With r2SCAN, we obtain for the Cu-C pair (Cu on Ru's site and interstitial C) in Ru (space group P63/mmc) (96-site supercell, 4.48 Å apart, sharing 1 host neighbour, C beside 6 Ru) a relaxation volume change ΔV_rel on pairing of -0.2 Å^3, a maximum host-atom displacement of 0.12 angstrom, a Bader charge on Cu of 0.06 e, a nearest Cu–Ru separation of 2.58 angstrom, a distance of the copper atom from its nominal lattice position of 0.05 angstrom and a Bader charge on C of -0.83 e.
Calculations on a pair of substitutional ruthenium (replacing cobalt) and interstitial oxygen atoms in Co (space group Fm-3m, no. 225) (2.03 Å pair in a 108-site cell, 4 host atoms common to both first shells, O–Co coordination number 5) with r2SCAN yield a relaxation volume change ΔV_rel on pairing of 0.0 Å^3, a maximum host-atom displacement of 0.24 angstrom, a Bader charge on Ru of -0.11 e, a nearest Ru–Co separation of 2.46 angstrom, a distance of the ruthenium atom from its nominal lattice position of 0.16 angstrom and a Bader charge on O of -1.14 e.